Calculations on the gas-phase oxidative addition Ru(chd)(CO)2 + HF → RuH(chd)F(CO)2 (chd: 1,3-cyclohexadiene) with transition-state theory with Eckart tunneling on ωB97M-V//ωB97X-D3(BJ) (remark: this method missed its lab check on rates; may be far slower at low pressure) yield a log₁₀[k∞(100 °C)/(cm³ molec⁻¹ s⁻¹)] of -24.1, a log₁₀[k∞(200 °C)/(cm³ molec⁻¹ s⁻¹)] of -21.8, a log₁₀[k∞(300 °C)/(cm³ molec⁻¹ s⁻¹)] of -20.3 and a log₁₀[k∞(400 °C)/(cm³ molec⁻¹ s⁻¹)] of -19.2.
Calculations on the protonolysis reaction BCl(OH)₂(g) + H₂O(g) → B(OH)₃(g) + HCl(g) with transition-state theory with Eckart tunneling on PBE0-D3(BJ)//ωB97X-D3(BJ) (remark: the same calculation in ωB97M-V missed its lab check on rates) yield a log₁₀[k∞(100 °C)/(cm³ molec⁻¹ s⁻¹)] of -19.6, a log₁₀[k∞(200 °C)/(cm³ molec⁻¹ s⁻¹)] of -18.2, a log₁₀[k∞(300 °C)/(cm³ molec⁻¹ s⁻¹)] of -17.3 and a log₁₀[k∞(400 °C)/(cm³ molec⁻¹ s⁻¹)] of -16.6.
With transition-state theory with Eckart tunneling on PW6B95-D3(BJ)//ωB97X-D3(BJ), we obtain for the ligand redistribution TaH(CH₃)₃Cl(g) + SiH₄(g) → TaH₂(CH₃)₃(g) + SiH₃Cl(g) (remark: not checked against measurements) a log₁₀[k∞(100 °C)/(cm³ molec⁻¹ s⁻¹)] of -25.1, a log₁₀[k∞(200 °C)/(cm³ molec⁻¹ s⁻¹)] of -22.7, a log₁₀[k∞(300 °C)/(cm³ molec⁻¹ s⁻¹)] of -21.1 and a log₁₀[k∞(400 °C)/(cm³ molec⁻¹ s⁻¹)] of -19.9.
With transition-state theory with Eckart tunneling on PBE0-D3(BJ)//ωB97X-D3(BJ), we obtain for the gas-phase abstraction Cu(P(CH3)3)Cp + NH2 → Cu(P(CH2)(CH3)2)Cp + NH3 (remark: not checked against measurements; overstated, as the saddle lies below the reactants) a log₁₀[k∞(100 °C)/(cm³ molec⁻¹ s⁻¹)] of -10.5, a log₁₀[k∞(200 °C)/(cm³ molec⁻¹ s⁻¹)] of -11.2, a log₁₀[k∞(300 °C)/(cm³ molec⁻¹ s⁻¹)] of -11.6 and a log₁₀[k∞(400 °C)/(cm³ molec⁻¹ s⁻¹)] of -11.9.
With transition-state theory with Eckart tunneling on r²SCAN-D4//ωB97X-D3(BJ) (ωB97X-V for some structures), we obtain for the gas-phase ligand exchange ReCl5 + SiH2I2 → ReCl4I + SiH2ClI (remark: not checked against measurements; strong spin-orbit coupling is left out) a log₁₀[k∞(100 °C)/(cm³ molec⁻¹ s⁻¹)] of -21.7, a log₁₀[k∞(200 °C)/(cm³ molec⁻¹ s⁻¹)] of -20.3, a log₁₀[k∞(300 °C)/(cm³ molec⁻¹ s⁻¹)] of -19.4 and a log₁₀[k∞(400 °C)/(cm³ molec⁻¹ s⁻¹)] of -18.7.
With transition-state theory with Eckart tunneling on CCSD(T)//ωB97X-D3(BJ), we obtain for the oxidative addition reaction IrH(CO)₃ + CH₃OH → IrH₂(CH₃O)(CO)₃ in the gas phase (remark: the same calculation in ωB97M-V missed its lab check on rates; may be far slower at low pressure; its basis overbinds saddles with such heavy atoms, so the barrier is probably too low) a log₁₀[k∞(100 °C)/(cm³ molec⁻¹ s⁻¹)] of -31.3, a log₁₀[k∞(200 °C)/(cm³ molec⁻¹ s⁻¹)] of -27.9, a log₁₀[k∞(300 °C)/(cm³ molec⁻¹ s⁻¹)] of -25.6 and a log₁₀[k∞(400 °C)/(cm³ molec⁻¹ s⁻¹)] of -23.9.
Calculations on the protonolysis reaction Hf(CH₃O)(NH₂)₃(g) + NH₃(g) → Hf(NH₂)₄(g) + CH₃OH(g) with transition-state theory with Eckart tunneling on ωB97M-V//ωB97X-D3(BJ) (remark: this method missed its lab check on rates) yield a log₁₀[k∞(100 °C)/(cm³ molec⁻¹ s⁻¹)] of -19.6, a log₁₀[k∞(200 °C)/(cm³ molec⁻¹ s⁻¹)] of -18.0, a log₁₀[k∞(300 °C)/(cm³ molec⁻¹ s⁻¹)] of -17.1 and a log₁₀[k∞(400 °C)/(cm³ molec⁻¹ s⁻¹)] of -16.5.
Calculations on the gas-phase ligand exchange Ta(N(CH3)2)5 + BH3 → TaH(N(CH3)2)4 + BH2N(CH3)2 with transition-state theory with Eckart tunneling on r²SCAN-D4//ωB97X-D3(BJ) (remark: not checked against measurements; in ωB97M-V at 300 °C it's limited by collisions, so only an upper bound; overstated, as the saddle lies below the reactants) yield a log₁₀[k∞(100 °C)/(cm³ molec⁻¹ s⁻¹)] of -9.2, a log₁₀[k∞(200 °C)/(cm³ molec⁻¹ s⁻¹)] of -9.2, a log₁₀[k∞(300 °C)/(cm³ molec⁻¹ s⁻¹)] of -9.1 and a log₁₀[k∞(400 °C)/(cm³ molec⁻¹ s⁻¹)] of -9.1.
With transition-state theory with Eckart tunneling on r²SCAN-D4//ωB97X-D3(BJ), we obtain for the gas-phase ligand transfer Zr(N(CH₃)₂)4 + BH₃ -> ZrH(N(CH₃)₂)3 + BH₂N(CH₃)₂ (remark: not checked against measurements; in ωB97M-V at 300 °C it's limited by collisions, so only an upper bound; a lower saddle may exist; overstated, as the saddle lies below the reactants; the pair may be trapped as a complex) a log₁₀[k∞(100 °C)/(cm³ molec⁻¹ s⁻¹)] of -9.2, a log₁₀[k∞(200 °C)/(cm³ molec⁻¹ s⁻¹)] of -9.2, a log₁₀[k∞(300 °C)/(cm³ molec⁻¹ s⁻¹)] of -9.1 and a log₁₀[k∞(400 °C)/(cm³ molec⁻¹ s⁻¹)] of -9.1.
With transition-state theory with Eckart tunneling on PBE0-D3(BJ)//ωB97X-D3(BJ), we obtain for the gas-phase abstraction Ta(CH3)3Cl2 + CH3 → Ta(CH3)3Cl + CH3Cl (remark: not checked against measurements; strong spin-orbit coupling is left out) a log₁₀[k∞(100 °C)/(cm³ molec⁻¹ s⁻¹)] of -22.1, a log₁₀[k∞(200 °C)/(cm³ molec⁻¹ s⁻¹)] of -20.0, a log₁₀[k∞(300 °C)/(cm³ molec⁻¹ s⁻¹)] of -18.6 and a log₁₀[k∞(400 °C)/(cm³ molec⁻¹ s⁻¹)] of -17.6.
With transition-state theory with Eckart tunneling on PW6B95-D3(BJ)//ωB97X-D3(BJ), we obtain for the gas-phase protolysis Ru(dmpd)2 + N2H4 → Ru(NH2NH)(dmpd) + Hdmpd (Hdmpd: 2,4-dimethyl-1,3-pentadiene, dmpd: 2,4-dimethylpentadienyl) (remark: the same calculation in ωB97M-V missed its lab check on rates) a log₁₀[k∞(100 °C)/(cm³ molec⁻¹ s⁻¹)] of -24.4, a log₁₀[k∞(200 °C)/(cm³ molec⁻¹ s⁻¹)] of -22.4, a log₁₀[k∞(300 °C)/(cm³ molec⁻¹ s⁻¹)] of -21.0 and a log₁₀[k∞(400 °C)/(cm³ molec⁻¹ s⁻¹)] of -20.0.
With transition-state theory with Eckart tunneling on PW6B95-D3(BJ)//ωB97X-D3(BJ), we obtain for the gas-phase silylation Ni(CH2CHCH2)Cp + SiHCl3 → Ni(SiCl3)Cp + CH3CHCH2 (remark: not checked against measurements; part of the path wasn't followed, so the barrier may be higher; needs a change of spin, so may be far slower) a log10(k∞/cm³ molecule⁻¹ s⁻¹) at 100 °C on the singlet surface of -23.3, a log10(k∞/cm³ molecule⁻¹ s⁻¹) at 200 °C on the singlet surface of -21.5, a log10(k∞/cm³ molecule⁻¹ s⁻¹) at 300 °C on the singlet surface of -20.3 and a log10(k∞/cm³ molecule⁻¹ s⁻¹) at 400 °C on the singlet surface of -19.5.
Calculations on the gas-phase conversion of RuF₅ to Ru(SiCl₃)F₄ via silylation by SiHCl₃ with release of HF with transition-state theory with Eckart tunneling on ωB97M-V//ωB97X-D3(BJ) (remark: not checked against measurements; a far lower saddle may exist) yield a log₁₀[k∞(100 °C)/(cm³ molec⁻¹ s⁻¹)] of -24.6, a log₁₀[k∞(200 °C)/(cm³ molec⁻¹ s⁻¹)] of -22.7, a log₁₀[k∞(300 °C)/(cm³ molec⁻¹ s⁻¹)] of -21.3 and a log₁₀[k∞(400 °C)/(cm³ molec⁻¹ s⁻¹)] of -20.3.
Calculations on Rh(C2H4)2Cp + CH₃CH₂OH → Rh(CH₃CH₂O)(C₂H₄)₂ + CpH (gas phase) with transition-state theory with Eckart tunneling on r²SCAN-D4//ωB97X-D3(BJ) (remark: the same calculation in ωB97M-V missed its lab check on rates) yield a log₁₀[k∞(100 °C)/(cm³ molec⁻¹ s⁻¹)] of -30.6, a log₁₀[k∞(200 °C)/(cm³ molec⁻¹ s⁻¹)] of -27.3, a log₁₀[k∞(300 °C)/(cm³ molec⁻¹ s⁻¹)] of -25.3 and a log₁₀[k∞(400 °C)/(cm³ molec⁻¹ s⁻¹)] of -23.8.
Calculations on the gas-phase ligand exchange WBr5 + SiH(CH3)3 → WHBr4 + SiBr(CH3)3 with transition-state theory with Eckart tunneling on r²SCAN-D4//ωB97X-D3(BJ) (remark: not checked against measurements; strong spin-orbit coupling is left out) yield a log₁₀[k∞(100 °C)/(cm³ molec⁻¹ s⁻¹)] of -19.6, a log₁₀[k∞(200 °C)/(cm³ molec⁻¹ s⁻¹)] of -18.7, a log₁₀[k∞(300 °C)/(cm³ molec⁻¹ s⁻¹)] of -18.2 and a log₁₀[k∞(400 °C)/(cm³ molec⁻¹ s⁻¹)] of -17.8.
With transition-state theory with Eckart tunneling on ωB97M-V//ωB97X-D3(BJ), we obtain for gas-phase Sn(N(CH₃)₂)4 + N₂H₄ → Sn(N(CH₃)₂)3(NH₂NH) + HN(CH₃)₂ (remark: this method missed its lab check on rates) a log₁₀[k∞(100 °C)/(cm³ molec⁻¹ s⁻¹)] of -19.5, a log₁₀[k∞(200 °C)/(cm³ molec⁻¹ s⁻¹)] of -18.4, a log₁₀[k∞(300 °C)/(cm³ molec⁻¹ s⁻¹)] of -17.7 and a log₁₀[k∞(400 °C)/(cm³ molec⁻¹ s⁻¹)] of -17.1.
With transition-state theory with Eckart tunneling on PBE0-D3(BJ)//ωB97X-D3(BJ), we obtain for the gas-phase protolysis GaH2F + H2 → GaH3 + HF (remark: the same calculation in ωB97M-V missed its lab check on rates) a log₁₀[k∞(100 °C)/(cm³ molec⁻¹ s⁻¹)] of -24.5, a log₁₀[k∞(200 °C)/(cm³ molec⁻¹ s⁻¹)] of -21.9, a log₁₀[k∞(300 °C)/(cm³ molec⁻¹ s⁻¹)] of -20.1 and a log₁₀[k∞(400 °C)/(cm³ molec⁻¹ s⁻¹)] of -18.9.
Calculations on the gas-phase abstraction Mo(PhEt)2 + CH3 → Mo(cyclo[C(CHCH3)CHCHCHCHCH])(PhEt) + CH4 (PhEt: ethylbenzene) with transition-state theory with Eckart tunneling on PW6B95-D3(BJ)//ωB97X-D3(BJ) (remark: not checked against measurements) yield a log₁₀[k∞(100 °C)/(cm³ molec⁻¹ s⁻¹)] of -16.8, a log₁₀[k∞(200 °C)/(cm³ molec⁻¹ s⁻¹)] of -16.1, a log₁₀[k∞(300 °C)/(cm³ molec⁻¹ s⁻¹)] of -15.5 and a log₁₀[k∞(400 °C)/(cm³ molec⁻¹ s⁻¹)] of -15.1.
Calculations on the gas-phase conversion of SnCl₂ to Sn(SiCl₃)Cl via silylation by Si₂Cl₆ with release of SiCl₄ with transition-state theory with Eckart tunneling on PBE0-D3(BJ)//ωB97X-D3(BJ) (remark: not checked against measurements) yield a log₁₀[k∞(100 °C)/(cm³ molec⁻¹ s⁻¹)] of -32.1, a log₁₀[k∞(200 °C)/(cm³ molec⁻¹ s⁻¹)] of -28.6, a log₁₀[k∞(300 °C)/(cm³ molec⁻¹ s⁻¹)] of -26.3 and a log₁₀[k∞(400 °C)/(cm³ molec⁻¹ s⁻¹)] of -24.6.
With transition-state theory with Eckart tunneling on PW6B95-D3(BJ)//ωB97X-D3(BJ), we obtain for SiH₂(N(CH₃)₂)(OH) + H₂O → SiH(N(CH₃)₂)(OH)₂ + H₂ (gas phase) (remark: the same calculation in ωB97M-V missed its lab check on rates) a log₁₀[k∞(100 °C)/(cm³ molec⁻¹ s⁻¹)] of -30.5, a log₁₀[k∞(200 °C)/(cm³ molec⁻¹ s⁻¹)] of -27.2, a log₁₀[k∞(300 °C)/(cm³ molec⁻¹ s⁻¹)] of -24.9 and a log₁₀[k∞(400 °C)/(cm³ molec⁻¹ s⁻¹)] of -23.3.
Calculations on the protonolysis reaction AlCl₂F(g) + HF(g) → AlClF₂(g) + HCl(g) with transition-state theory with Eckart tunneling on CCSD(T)//ωB97X-D3(BJ) (remark: the same calculation in ωB97M-V missed its lab check on rates; in ωB97M-V at 300 °C it's limited by collisions, so only an upper bound; overstated, as the saddle lies below the reactants) yield a log₁₀[k∞(100 °C)/(cm³ molec⁻¹ s⁻¹)] of -9.3, a log₁₀[k∞(200 °C)/(cm³ molec⁻¹ s⁻¹)] of -9.4, a log₁₀[k∞(300 °C)/(cm³ molec⁻¹ s⁻¹)] of -9.8 and a log₁₀[k∞(400 °C)/(cm³ molec⁻¹ s⁻¹)] of -10.1.
With transition-state theory with Eckart tunneling on PBE0-D3(BJ)//ωB97X-D3(BJ), we obtain for the ligand redistribution WH₃Cl₂(g) + AlH₃(g) → WH₄Cl(g) + AlH₂Cl(g) (remark: not checked against measurements; in ωB97M-V at 300 °C it's limited by collisions, so only an upper bound; one step's saddle wasn't found in DFT; part of the path wasn't followed, so the barrier may be higher; overstated, as the saddle lies below the reactants; the pair may be trapped as a complex; strong spin-orbit coupling is left out) a log₁₀[k∞(100 °C)/(cm³ molec⁻¹ s⁻¹)] of -9.4, a log₁₀[k∞(200 °C)/(cm³ molec⁻¹ s⁻¹)] of -9.3, a log₁₀[k∞(300 °C)/(cm³ molec⁻¹ s⁻¹)] of -9.3 and a log₁₀[k∞(400 °C)/(cm³ molec⁻¹ s⁻¹)] of -9.3.
Calculations on the ligand redistribution SiH₂(CH₃)₂(g) + BH₃(g) → SiH₃CH₃(g) + BH₂CH₃(g) with transition-state theory with Eckart tunneling on r²SCAN-D4//ωB97X-D3(BJ) (remark: not checked against measurements) yield a log₁₀[k∞(100 °C)/(cm³ molec⁻¹ s⁻¹)] of -19.2, a log₁₀[k∞(200 °C)/(cm³ molec⁻¹ s⁻¹)] of -18.0, a log₁₀[k∞(300 °C)/(cm³ molec⁻¹ s⁻¹)] of -17.2 and a log₁₀[k∞(400 °C)/(cm³ molec⁻¹ s⁻¹)] of -16.6.
With transition-state theory with Eckart tunneling on r²SCAN-D4//ωB97X-D3(BJ), we obtain for the gas-phase protolysis SiF3CH3 + HF → SiF4 + CH4 (remark: the same calculation in ωB97M-V missed its lab check on rates) a log₁₀[k∞(100 °C)/(cm³ molec⁻¹ s⁻¹)] of -31.0, a log₁₀[k∞(200 °C)/(cm³ molec⁻¹ s⁻¹)] of -27.4, a log₁₀[k∞(300 °C)/(cm³ molec⁻¹ s⁻¹)] of -24.9 and a log₁₀[k∞(400 °C)/(cm³ molec⁻¹ s⁻¹)] of -23.2.
Calculations on the protonolysis reaction TaClF₄(g) + HCl(g) → TaCl₂F₃(g) + HF(g) with transition-state theory with Eckart tunneling on ωB97M-V//ωB97X-D3(BJ) (remark: this method missed its lab check on rates) yield a log₁₀[k∞(100 °C)/(cm³ molec⁻¹ s⁻¹)] of -16.7, a log₁₀[k∞(200 °C)/(cm³ molec⁻¹ s⁻¹)] of -16.0, a log₁₀[k∞(300 °C)/(cm³ molec⁻¹ s⁻¹)] of -15.6 and a log₁₀[k∞(400 °C)/(cm³ molec⁻¹ s⁻¹)] of -15.2.
Calculations on the protonolysis reaction Sn(OH)Cl₃(g) + H₂O(g) → Sn(OH)₂Cl₂(g) + HCl(g) with transition-state theory with Eckart tunneling on PBE0-D3(BJ)//ωB97X-D3(BJ) (remark: the same calculation in ωB97M-V missed its lab check on rates) yield a log₁₀[k∞(100 °C)/(cm³ molec⁻¹ s⁻¹)] of -20.6, a log₁₀[k∞(200 °C)/(cm³ molec⁻¹ s⁻¹)] of -19.2, a log₁₀[k∞(300 °C)/(cm³ molec⁻¹ s⁻¹)] of -18.2 and a log₁₀[k∞(400 °C)/(cm³ molec⁻¹ s⁻¹)] of -17.5.
With transition-state theory with Eckart tunneling on PW6B95-D3(BJ)//ωB97X-D3(BJ), we obtain for the ligand redistribution SnH₂(CH₃)₂(g) + AlH₃(g) → SnH₃(CH₃)(g) + AlH₂(CH₃)(g) (remark: not checked against measurements) a log₁₀[k∞(100 °C)/(cm³ molec⁻¹ s⁻¹)] of -17.7, a log₁₀[k∞(200 °C)/(cm³ molec⁻¹ s⁻¹)] of -16.8, a log₁₀[k∞(300 °C)/(cm³ molec⁻¹ s⁻¹)] of -16.3 and a log₁₀[k∞(400 °C)/(cm³ molec⁻¹ s⁻¹)] of -15.8.
Calculations on the gas-phase ligand exchange MoO2(acac)2 + SiH3N(CH3)2 → MoO2(N(CH3)2)(acac) + SiH3OC(CH3)(CHC(CH3)(O)) (acac: acetylacetonate) with transition-state theory with Eckart tunneling on PBE0-D3(BJ)//ωB97X-D3(BJ) (remark: not checked against measurements) yield a log₁₀[k∞(100 °C)/(cm³ molec⁻¹ s⁻¹)] of -29.1, a log₁₀[k∞(200 °C)/(cm³ molec⁻¹ s⁻¹)] of -26.6, a log₁₀[k∞(300 °C)/(cm³ molec⁻¹ s⁻¹)] of -25.0 and a log₁₀[k∞(400 °C)/(cm³ molec⁻¹ s⁻¹)] of -23.9.
With transition-state theory with Eckart tunneling on r²SCAN-D4//ωB97X-D3(BJ), we obtain for the gas-phase protolysis MoF6 + HBr → MoBrF5 + HF (remark: the same calculation in ωB97M-V missed its lab check on rates; part of the path wasn't followed, so the barrier may be higher) a log₁₀[k∞(100 °C)/(cm³ molec⁻¹ s⁻¹)] of -24.1, a log₁₀[k∞(200 °C)/(cm³ molec⁻¹ s⁻¹)] of -21.7, a log₁₀[k∞(300 °C)/(cm³ molec⁻¹ s⁻¹)] of -20.1 and a log₁₀[k∞(400 °C)/(cm³ molec⁻¹ s⁻¹)] of -18.9.
With transition-state theory with Eckart tunneling on ωB97M-V//ωB97X-D3(BJ), we obtain for the gas-phase conversion of Nb(CH₃)₃Cl₂ to Nb(SiH₃)(CH₃)₂Cl₂ via silylation by Si₂H₆ with release of SiH₃CH₃ (remark: not checked against measurements) a log₁₀[k∞(100 °C)/(cm³ molec⁻¹ s⁻¹)] of -35.2, a log₁₀[k∞(200 °C)/(cm³ molec⁻¹ s⁻¹)] of -31.2, a log₁₀[k∞(300 °C)/(cm³ molec⁻¹ s⁻¹)] of -28.5 and a log₁₀[k∞(400 °C)/(cm³ molec⁻¹ s⁻¹)] of -26.7.
With transition-state theory with Eckart tunneling on r²SCAN-D4//ωB97X-D3(BJ), we obtain for the gas-phase protolysis NbH3Cp2 + HI → NbH2Cp2I + H2 (remark: the same calculation in ωB97M-V missed its lab check on rates) a log₁₀[k∞(100 °C)/(cm³ molec⁻¹ s⁻¹)] of -18.2, a log₁₀[k∞(200 °C)/(cm³ molec⁻¹ s⁻¹)] of -17.0, a log₁₀[k∞(300 °C)/(cm³ molec⁻¹ s⁻¹)] of -16.1 and a log₁₀[k∞(400 °C)/(cm³ molec⁻¹ s⁻¹)] of -15.5.
Calculations on the gas-phase reaction HfCpCl3 + cyclo[CH2SiH2CH2SiH2] → Hf(CH2SiH2CH2SiH2(cyclo[CHCHCHCHCH]))Cl3 (second reactant: a molecular model of a carbosilane ring of two Si; surface modeled: a low-k organosilicate) with transition-state theory with Eckart tunneling on r²SCAN-D4//ωB97X-D3(BJ) (remark: not checked against measurements; another of the model's groups binds in the highest saddle, which may lie too low) yield a log₁₀[k∞(100 °C)/(cm³ molec⁻¹ s⁻¹)] of -43.3, a log₁₀[k∞(200 °C)/(cm³ molec⁻¹ s⁻¹)] of -37.6, a log₁₀[k∞(300 °C)/(cm³ molec⁻¹ s⁻¹)] of -33.8 and a log₁₀[k∞(400 °C)/(cm³ molec⁻¹ s⁻¹)] of -31.2.